compound & symmetry & system & method & remark & result \\
\hline
La2O2Se & P-3m1 & - & r²SCAN+D4 & - & magnetic moment 0.0 μ_B/atom \\
cubic BiMg$_{2}$O$_{4}$ & Fd-3m, #227 & - & HSE06 & - & calculated E$_{g}$ 0.7 eV \\
monoclinic ZnAlSiSb$_{3}$ & Cm, #8 & - & r²SCAN+rVV10 & - & volume per atom 28 Å³/atom \\
chalcostibite-type copper antimony diselenide & - & neutral Cu vacancy, Cu-rich growth conditions & r2SCAN & - & formation energy 0.2 eV \\
TmCoSi & P4/nmm & - & r2SCAN & - & rigidity modulus 70 GPa; elastic modulus (E) 171 GPa \\
triclinic Bi$_{7}$Ta$_{3}$O$_{18}$(10-1) slab & P1, #1 & - & r2SCAN & - & E$_{surf}$ 0.7 J/m² \\
monoclinic Mn$_{2}$Ge$_{3}$O$_{8}$ & C2/m, #12 & - & r²SCAN+U+rVV10 & - & bulk modulus 171 GPa \\
cubic Pa$_{3}$Si & Pm-3m, #221 & - & r2SCAN & - & ρ$_{calc}$ 13.67 g/cm³; E$_{hull}$ (compound itself excluded from the hull) 6 meV/atom; cohesive energy of the solid 6.27 eV atom⁻¹; Fermi-level density of states 1.86 per eV per atom \\
tetragonal Mg$_{16}$OSe$_{8}$S$_{7}$ & I-42m, #121 & - & r²SCANh & - & volume per atom 23 Å³/atom \\
Pr15TmI16O80 & C2 & - & r2SCAN & 4f moments left out & magnetic moment 0.0 μ_B/atom \\
Li2Cr3TiO8 & R-3m & - & r²SCAN+U & the magnetic order is undecided & largest site-resolved magnetic moment 2.25 μB; magnetization 0.66 T; magnitude of the spin polarization at the Fermi level 100 %; energy of the lowest non-ferromagnetic order relative to the ferromagnetic state 4 meV per magnetic atom \\
rhombohedral CaMgTi$_{2}$O$_{6}$ & R3, #146 & - & r2SCAN & - & volume per atom 11 Å³/atom \\